Calculated properties

Calculations on orthorhombic perovskite YScO₃(001) covered by hexagonal YGa₂(101̄1) with r²SCAN+rVV10 yield a shortest interatomic distance across the interface of 1.96 Å and a dipole-induced potential shift at the interface of 1.51 eV. Calculations on Pt₃In₂Sn (P6/mmm, no. 191) with DFT-r2SCAN yield an E_form of -0.5 eV atom⁻¹. With r²SCAN+rVV10, we obtain for InSe(0001) [P6₃/mmc] covered by trigonal HfS₂(0001) an interface separation energy of 0.239 J m⁻², a shortest interatomic distance across the interface of 3.48 Å and a dipole-induced potential shift at the interface of 0.0905 eV. Calculations on Cmcm InVO4(001) on Cc BiScO3(010) with r²SCAN+rVV10 with HSE06 band edges yield a valence band offset ΔEv (positive if lower in BiScO₃) of -0.604 eV and a conduction band offset ΔEc (positive if lower in BiScO₃) of 0.459 eV. Calculations on rhombohedral AlF₃(112̄0) contacted by B1 HoAs(100) with r²SCAN+rVV10 with HSE06 band edges (remark: this method failed a lab check: a barrier's change between two metals on one substrate; 4f levels left out) yield an n-type barrier height of 3.01 eV and a p-type barrier height of 7.74 eV. Calculations on the Ta/Cd₂SeTe(110) contact with r²SCAN with HSE06 band edges (remark: this method failed a lab check: a barrier's change between two contacts on one III–V crystal; this method failed a lab check: a barrier's change between two nitrides or other such compounds on Si or Ge) yield an n-type barrier height of -0.356 eV and a p-type barrier height of 1.45 eV. With DFT-r2SCAN, we obtain for the PtSi/InAlP₂(001) contact an interfacial energy γ of 0.689 J m⁻². Calculations on orthorhombic NdBO₃(100) covered by hexagonal BaAgSb(0001) with r²SCAN+rVV10 yield an interface separation energy of 0.780 J m⁻², a shortest interatomic distance across the interface of 2.56 Å and a dipole-induced potential shift at the interface of -1.24 eV. With r²SCAN+rVV10 with HSE06 band edges, we obtain for a film of hexagonal MoTe₂(0001) on orthorhombic GeSe(100) a valence band offset ΔEv (positive if lower in GeSe) of -0.243 eV and a conduction band offset ΔEc (positive if lower in GeSe) of -0.366 eV. With r²SCAN+rVV10, we obtain for P63mc CdSe(10-10) on R-3m Bi2Te2S(0001) an interface separation energy of 0.314 J m⁻², a shortest interatomic distance across the interface of 3.17 Å and a dipole-induced potential shift at the interface of 0.598 eV. Calculations on an a-Si₀.₇La₀.₃O₁.₁₃N₀.₄₈ gate dielectric on 4H-SiC with dielectric-dependent PBE0 (remark: a learned potential made the glass) yield a calculated Eg (insulator) of 5.76 eV. Calculations on In0.125Ga0.875As0.6875P0.3125/AlAs0.875P0.125 on GaAs(001) with HSE06 with spin–orbit coupling yield a conduction band offset ΔEc (positive if lower in In₀.₁₂₅Ga₀.₈₇₅As₀.₆₈₇₅P₀.₃₁₂₅) of 0.0157 eV, a valence band offset ΔEv (positive if lower in AlAs₀.₈₇₅P₀.₁₂₅) of 0.519 eV, a calculated bandgap of In₀.₁₂₅Ga₀.₈₇₅As₀.₆₈₇₅P₀.₃₁₂₅ of 1.44 eV and a calculated bandgap of AlAs₀.₈₇₅P₀.₁₂₅ of 1.97 eV.